## Ge₂La₃PdSn₃ [No. 157], neutral Sn vacancy, supercell size: 27 atoms
r2SCAN results
mean outward shift of the defect site's first shell of neighbours: -0.005 Å
largest shift of a host atom: 0.521 Å

## Ge₂LaPdZn [No. 119], neutral antisite Zn on the Pd sublattice, supercell size: 25 atoms
r2SCAN results
mean outward shift of the defect site's first shell of neighbours: -0.001 Å
largest shift of a host atom: 0.062 Å